DFT results

| crystal | symmetry | method | result |
|---|---|---|---|
| tetragonal intermetallic Co2NiPd | P4/nmm | r2SCAN | field gradient Vzz (Ni) -2.18 ×10²¹ V/m²; field gradient's asymmetry (Ni) 0.00; quadrupole coupling size (Ni) 8.55 MHz; highest NQR line (Ni) 4.28 MHz; field gradient Vzz (Pd) 2.27 ×10²¹ V/m²; field gradient's asymmetry (Pd) 0.00 |
| SrFeZnGa2 | P4/mmm | r2SCAN | sunlight absorbed by an opaque piece 49 %; daylight through a 10 nm film 20 %; width of hyperbolic range 0.00 eV; mean interband ε2 from 800 to 2500 nm 19 |
| orthorhombic lutetium ruthenium oxide Lu3RuO7 | Amm2 | r2SCAN | gap slope with pressure -3.5 meV/GPa; computed gap slope with log volume 0.49 eV; computed least direct gap slope with log volume 0.46 eV; log moment slope with log volume 0.03; hydrostatic bulk modulus 141 GPa |
| orthorhombic rubidium copper oxide RbCuO2 | Cmcm | r²SCAN + SOC | valence spin splitting 0.00 meV; valence spin splitting coefficient α 0.00 eV Å; conduction spin splitting 0.00 meV; conduction spin splitting coefficient α 0.00 eV Å |